First-principles data

aqueous conversion of [Ce(C2H6O7P2)(H2O)7]²⁺ (tricapped trigonal prismatic, singlet, ligand bound by 2 phosphoryl O, protonated at alcohol O and phosphoryl O ×2) to [Ce(C2H7O7P2)(OH)(H2O)5]²⁺ (square antiprismatic, singlet, ligand bound by 2 phosphoryl O, protonated at alcohol O and phosphoryl O ×3), balanced by liquid water; ligand, in any protonation state: 1-hydroxyethane-1,1-diphosphonate | ωB97M-V/SMD//B3LYP-D4 with no outer waters (remark: not checked against measurements) | ΔG° at 25 °C 7.2 kJ mol⁻¹
wurtzite GaN containing 8.33 at.% boron relative to total cations, (0001) film at +3% biaxial strain, one quasi-random Ga44B4N48 cell, uniform polarization reversal through the layered hexagonal structure | DFT-LDA (remark: the same calculation in r2SCAN+rVV10 missed its lab check; real films switch at far lower fields) | intrinsic switching field from the maximum slope of the energy path, forward 36.0 MV/cm | backward intrinsic coercive field (maximum-slope estimate from the switching path) 35.9 MV/cm
Cl-terminated Si(001)-(2×1), reaction P(SiH3)3(g) + Cl* → P(SiH3)2* + SiH3Cl(g) (exchange with a surface group; the two bonds swap partners) at a surface Ge atom next to Ge, 2.36 nm² cell | RPBE//r2SCAN+rVV10 (remark: not checked against measurements) | E_a (relative to the adsorbed state) 2.30 eV | transition state energy with respect to the isolated reactants 2.53 eV | reverse barrier from the adsorbed products 0.56 eV
neutral Fe atom interacting with a neutral Bi atom in vacuum, lowest electronic state found, classical scattering by the repulsive part of the potential, by centre-of-mass energy | scalar-relativistic ωB97M-V (remark: not checked against measurements) | σ_m at 100 eV 4.87 Å² | σ_m at 300 eV 3.07 Å² | σ_m at 1000 eV 1.69 Å² | σ_m at 3000 eV 0.927 Å²
gaseous AlMe(OiPr), name: isopropoxo(methyl)aluminium | ωB97M-V//ωB97X-D3(BJ) (remark: not checked against measurements) | vertical ionization energy 7.09 eV | AIE 6.13 eV | EA_vert 0.86 eV | electron affinity E(optimized neutral) − E(optimized anion) 1.20 eV | negative-ion vertical detachment energy 1.44 eV
(0001) surface of GaN with three quarters of the topmost gallium atoms capped by OH and the remainder by H2O, etch step *Ga + *OH + HF(g) + H2O(g) → *Ga-F + H2O(g) + H2O(g) (HF turning OH into H2O, with H2O as the proton's relay), 1.05 nm² cell | r2SCAN+rVV10 (remark: the polar slab has an unscreened field; the surface is metastable, as it has a lower form) | Ga-F distance in the product between the atoms that were meant to bond 3.39 Å
Ru in P63/mmc, boron substitutional | RPBE + defect scattering theory | direction-averaged residual resistivity per atomic percent in the dilute limit 7.70 μΩ cm per at.%
H2Se adsorbed on α-cristobalite SiO2(101) with 2.4 OSiMe3 and 2.4 OH per nm², coverage 0.61 per nm², intact | r2SCAN+rVV10 (remark: one of several forms of this termination) | min. d(H···Se), H-bond with surface O-H as the donor 2.48 Å | largest change in d(Se–H) from the free to the adsorbed molecule 0.006 Å
diamond cubic Si in Fd-3m, interstitial Sc, charge 0, spin 3/2, about Td symmetry, nucleus: Si with 4 Si at 2.35 to 2.36 Å, 5.96 Å from the atom with the most spin, mean of 12 alike | PBEsol on HSE06 geometries (remark: the ground state is unsure; sensitive to the k-mesh) | site spin magnetisation (Voronoi-cell integration) 0.011 electrons
gaseous AuBr2⁺, rearranged, cation of: gold dibromide | ωB97M-V//ωB97X-D3(BJ) (remark: a ground state's spin is unsure; the ion may have a lower form) | multiplicity of the most stable spin state 1
the gas-phase dissociative ionization e⁻ + BMeF → BMe⁺ + F + 2 e⁻ | PBE0-D3(BJ)//ωB97X-D3(BJ) (remark: not checked against measurements) | thermodynamic energy threshold E_thr at 0 K 14.68 eV
gas-phase dissociation Rh(acac)(chd) → Rh(acac) + chd, acac: acetylacetonato, chd: 1,3-cyclohexadiene | r2SCAN-D4//ωB97X-D3(BJ) (remark: not checked against measurements; a ground state's spin is unsure) | bond cleavage energy at 0 K 3.49 eV
the gas-phase dissociative electron attachment e⁻ + AlHI2 → AlI2 + H⁻ | r2SCAN-D4//ωB97X-D3(BJ) (remark: not checked against measurements) | thermodynamic energy threshold E_thr at 0 K 2.53 eV
the gas-phase reaction NiF2 → NiF + F | a collision-limit estimate on PBE0-D3(BJ) (remark: not checked against measurements) | log10 of an upper bound on the high-pressure rate constant in s⁻¹ at 200 °C -36.9 | log10 of an upper bound on the high-pressure rate constant in s⁻¹ at 300 °C -27.5 | log10 of an upper bound on the high-pressure rate constant in s⁻¹ at 400 °C -20.9
4H-SiC in P63mc, complex formed by a phosphorus atom occupying a silicon lattice site and a fluorine atom occupying a carbon lattice site, 4H polytype, charge 0, on the Si site with 4 C at 1.89 to 1.90 Å and the C site with 4 Si at 1.89 Å | r2SCAN meta-GGA (remark: such values missed their lab check) | initial-state ΔBE(C 1s) vs. defect-free crystal (single atom at r = 2.9 Å from defect center) 0.18 eV | initial-state C 1s ΔBE referenced to the defect-free host (1 atom, distance to defect center 3.0 Å, algebraic minimum over 2 nonequivalent sites at that distance) -0.11 eV | initial-state ΔE_B(C 1s) w.r.t. perfect crystal (one atom at r = 3.0 Å from defect center, higher-valued of 2 site types at this r) 0.22 eV | initial-state ΔBE(C 1s) vs. defect-free crystal (single atom at r = 3.2 Å from defect center) 0.35 eV | initial-state ΔBE(Si 2p) vs. defect-free crystal (single atom at r = 3.5 Å from defect center) 0.06 eV | initial-state ΔBE(C 1s) vs. defect-free crystal (single atom at r = 3.7 Å from defect center) -0.07 eV
clean Mo(110) surface, reaction BuNH2 → C4H10N* + H* (by N-H scission; BuNH2 = butylamine), 1.12 nm² cell | rev-vdW-DF2//r2SCAN+rVV10 (remark: not checked against measurements) | ΔE, separated reactants → adsorbed products -2.29 eV